r2SCAN run on NpRh3Zn2 in P-3m1, trigonal finished: mean Bader basin volume (Np) = 17.2 Å³, mean Bader basin volume (Rh) = 17.3 Å³, mean Bader basin volume (Zn) = 11.8 Å³
r2SCAN run on HO4SeTl in P2_1/m, monoclinic finished: mean Bader basin volume (Tl) = 30.7 Å³, mean Bader basin volume (H) = 1.2 Å³, mean Bader basin volume (Se) = 8.3 Å³, mean Bader basin volume (O) = 16.8 Å³
r2SCAN run on AsMn2Ni3 in R-3m, rhombohedral finished: mean Bader basin volume (Mn) = 11.8 Å³, mean Bader basin volume (Ni) = 12.3 Å³, mean Bader basin volume (As) = 15.5 Å³
r2SCAN+rVV10 run on C8H11N3O6S in P-1 finished: mean Bader basin volume (C) = 8.7 Å³, mean Bader basin volume (H) = 3.5 Å³, mean Bader basin volume (O) = 17.3 Å³, mean Bader basin volume (N) = 16.8 Å³, mean Bader basin volume (S) = 5.1 Å³
r2SCAN run on Au4Cu in I4/mmm, tetragonal finished: mean Bader basin volume (Cu) = 10.8 Å³, mean Bader basin volume (Au) = 17.7 Å³
r2SCAN run on La4MgSc in P4/mmm, tetragonal finished: mean Bader basin volume (La) = 35.1 Å³, mean Bader basin volume (Sc) = 31.2 Å³, mean Bader basin volume (Mg) = 29.8 Å³
r2SCAN run on CuNpS3Sr in Cmcm, orthorhombic finished: mean Bader basin volume (Sr) = 19.1 Å³, mean Bader basin volume (Cu) = 13.4 Å³, mean Bader basin volume (Np) = 20.3 Å³, mean Bader basin volume (S) = 28.0 Å³
r2SCAN+U run on Cr2O8ScY in F222, orthorhombic finished: mean Bader basin volume (Y) = 11.6 Å³, mean Bader basin volume (Sc) = 8.7 Å³, mean Bader basin volume (Cr) = 7.5 Å³, mean Bader basin volume (O) = 14.2 Å³
r2SCAN run on AlO6SbSn in P-31c, trigonal finished: mean Bader basin volume (Al) = 3.1 Å³, mean Bader basin volume (Sn) = 10.0 Å³, mean Bader basin volume (Sb) = 8.7 Å³, mean Bader basin volume (O) = 12.3 Å³
r2SCAN run on Ba2InLaO5 in Cmc2_1, orthorhombic finished: mean Bader basin volume (Ba) = 23.7 Å³, mean Bader basin volume (La) = 18.7 Å³, mean Bader basin volume (In) = 13.8 Å³, mean Bader basin volume (O) = 15.7 Å³
r2SCAN run on Hf2NSn MAX phase finished: mean Bader basin volume (Hf) = 14.2 Å³, mean Bader basin volume (Sn) = 25.9 Å³, mean Bader basin volume (N) = 12.1 Å³
r2SCAN run on La2Mg5Y in I4/mmm, tetragonal finished: mean Bader basin volume (La) = 31.9 Å³, mean Bader basin volume (Y) = 25.1 Å³, mean Bader basin volume (Mg) = 27.0 Å³
r2SCAN run on Fe2P3S in Pm, monoclinic finished: mean Bader basin volume (Fe) = 9.5 Å³, mean Bader basin volume (P) = 14.6 Å³, mean Bader basin volume (S) = 15.4 Å³
r2SCAN run on O6Sc2Te in P321, trigonal finished: mean Bader basin volume (Sc) = 8.6 Å³, mean Bader basin volume (Te) = 8.2 Å³, mean Bader basin volume (O) = 13.5 Å³
r2SCAN run on N6NpSr2U in C2/m, monoclinic finished: mean Bader basin volume (Sr) = 17.1 Å³, mean Bader basin volume (U) = 14.8 Å³, mean Bader basin volume (Np) = 13.9 Å³, mean Bader basin volume (N) = 14.6 Å³
r2SCAN run on AgMo2Pd6 in P-6m2, hexagonal finished: mean Bader basin volume (Mo) = 13.8 Å³, mean Bader basin volume (Pd) = 15.9 Å³, mean Bader basin volume (Ag) = 15.4 Å³
r2SCAN run on AcBN2 in P-1 finished: mean Bader basin volume (Ac) = 21.8 Å³, mean Bader basin volume (B) = 2.2 Å³, mean Bader basin volume (N) = 15.9 Å³
r2SCAN+rVV10 run on Cs2MgCdBr6 in R-3m finished: mean Bader basin volume (Cs) = 38.5 Å³, mean Bader basin volume (Mg) = 5.9 Å³, mean Bader basin volume (Cd) = 16.4 Å³, mean Bader basin volume (Br) = 37.5 Å³
r2SCAN+rVV10 run on C3H3InO6 in P6_3, hexagonal finished: mean Bader basin volume (In) = 12.1 Å³, mean Bader basin volume (H) = 5.4 Å³, mean Bader basin volume (C) = 6.3 Å³, mean Bader basin volume (O) = 16.2 Å³
r2SCAN run on Ni6CuAl5 in Immm finished: mean Bader basin volume (Ni) = 16.5 Å³, mean Bader basin volume (Cu) = 11.7 Å³, mean Bader basin volume (Al) = 5.6 Å³
r2SCAN+rVV10 run on C16H11Cl3O5 in P-1, triclinic finished: mean Bader basin volume (C) = 8.9 Å³, mean Bader basin volume (H) = 5.0 Å³, mean Bader basin volume (O) = 15.4 Å³, mean Bader basin volume (Cl) = 30.5 Å³
r2SCAN run on AlCr8Zr3 in P1, triclinic finished: mean Bader basin volume (Zr) = 16.0 Å³, mean Bader basin volume (Cr) = 16.4 Å³, mean Bader basin volume (Al) = 17.4 Å³
r2SCAN run on Ge2Rh5Th2 in P4/mmm, tetragonal finished: mean Bader basin volume (Th) = 20.0 Å³, mean Bader basin volume (Rh) = 18.1 Å³, mean Bader basin volume (Ge) = 15.0 Å³
r2SCAN run on F7InSn in P2_1/c, monoclinic finished: mean Bader basin volume (In) = 10.4 Å³, mean Bader basin volume (Sn) = 9.2 Å³, mean Bader basin volume (F) = 14.0 Å³